First-principles data

- GeSSe [I212121]: PBEsol energy of mixing from GeSe2 and GeS2 in the I-42d structure 3.851 meV/atom